| compound | space group | method | net magnetic moment [μB/atom] |
|---|---|---|---|
| triclinic EuMoO4Cl | P-1, no. 2 | r2SCAN | 0.86 |
| monoclinic Mn4Sb3 | C2/m, no. 12 | r2SCAN | 0.54 |
| orthorhombic Cr2CoRh | Pmmm, no. 47 | r2SCAN | 0.00 |
| trigonal NiScS2 | P3m1, no. 156 | r2SCAN | 0.20 |
| Y5Pd2Al | I4/mcm | r2SCAN | 0.09 |
| tetragonal MnNi2PdN | P4/mmm, no. 123 | r2SCAN | 0.99 |
| rhombohedral Rb2SrMnI6 | R-3, no. 148 | r2SCAN+U+rVV10 | 0.00 |
| Na4Pu3MoN8 | Cm | r2SCAN | 0.62 |
| Ca4Co3C5 | P-1 | r2SCAN | 0.00 |
| monoclinic Ba2CuAlF9 | P21, no. 4 | r2SCAN | 0.08 |
| LiPbRu2O8 | C2/m | r2SCAN | 0.25 |
| K2F3 | Imma | r2SCAN | 0.20 |
| tetragonal LuWO4 | I41/a, no. 88 | r2SCAN+U | 0.00 |
| cubic HfZrMnFe | F-43m, no. 216 | r2SCAN | 0.94 |
| rhombohedral Y2ScFe9 | R-3m, no. 166 | r2SCAN | 1.61 |
| rhombohedral NaVS2 | R3m, no. 160 | r2SCAN | 0.00 |